DFT results

Calculations on electron transport in CaZn2F6 in No. 12 with HSE06 + spin-orbit coupling yield a Seebeck coefficient at 900 K (doping 1e+18 per cm³) of -560 μV/K, a Seebeck coefficient at 900 K (doping 1e+19 per cm³) of -362 μV/K and a Seebeck coefficient at 900 K (doping 1e+20 per cm³) of -176 μV/K.
With r²SCAN+rVV10, we obtain for Ca4P2Te in No. 122 (at T = 600 K) a frequency below which heat is carried in 100 nm grains (50%) of 58 cm-1 and a frequency below which heat is carried in 100 nm grains (90%) of 198 cm-1.
Calculations on AgInSiSe4 in No. 82 with r²SCAN+rVV10 yield a highest phonon frequency of 446 cm-1, a highest longitudinal phonon frequency at gamma of 442 cm-1, a mean phonon frequency of 165 cm-1, a Debye temperature of the mean phonon frequency of 316 K, a widest phonon gap of 121 cm-1 and a zero point energy of 30.6 meV/atom.
Calculations on AgMn2GeTe4 in No. 121 with r²SCAN+rVV10 yield a rms displacement along one axis at 0 K (Ag) of 0.055 Å, a rms displacement along one axis at 0 K (Mn) of 0.055 Å, a rms displacement along one axis at 0 K (Ge) of 0.048 Å and a rms displacement along one axis at 0 K (Te) of 0.046 Å.